Calculated properties

formula & case & method & remark & result \\
\hline
overlayer of Al2O3 on (001)-oriented GaAs terminated by arsenic atoms & Al atom (bonded to 6 O at 1.84 to 2.03 Å; 6.1 Å into the amorphous Al2O3 from the interface) in a stack & HSE06 ΔSCF & atoms' shifts narrowly missed their lab check; one small model of the interface; the frozen core made Al's shifts 12% off in test molecules & Al 2p binding energy shift relative to the average inside the amorphous Al2O3 -0.04 eV \\
amorphous Co20Si80 & melt-quenched & DFT (PBEsol) & not fully relaxed; a learned potential made the glass & N(EF) 0.34 states/(eV atom) \\
interstitial vanadium inside the layer in free-standing monolayer 2H-WS2 & - & r²SCAN+rVV10 & the same atoms are lower as another defect; such values missed their lab check & E(0/+) - E_VBM 0.20 eV; E_CBM - E(0/+) 1.78 eV; ε(+1/0) − E_vac -5.76 eV; E(-/0) - E_VBM 1.15 eV; E_CBM - E(-/0) 0.83 eV; ε(0/-1) − E_vac -4.81 eV \\
(010)-oriented 180° domain boundary in polar orthorhombic Hf0.944Ti0.056O2, space group Pca2_1 & wall without reversal of the tetragonal pattern, polar layer facing polar layer, one random supercell of 216 sites & r²SCAN on r²SCAN+rVV10 geometries & not checked against measurements & domain-wall energy 340 mJ/m²; mean barrier for the wall to move one step, held flat (with oxygen staying in its cation tetrahedron) 80 mJ/m² \\